First-principles data

ThZr2Pd (Cmcm) was studied in r2SCAN, where its G equals 26 GPa and its Young modulus equals 72 GPa. MgNb2N3 (P-31m, #162) was studied in r2SCAN, where its G equals 177 GPa and its Young modulus equals 434 GPa. Within r2SCAN, Ba6Mg12Bi11Sb (P31m, #157) is found to have a G of 24 GPa and a Young modulus of 60 GPa. CuAl3Se (P-3m1, #164) was studied in r2SCAN, where its G equals 22 GPa and its Young modulus equals 56 GPa.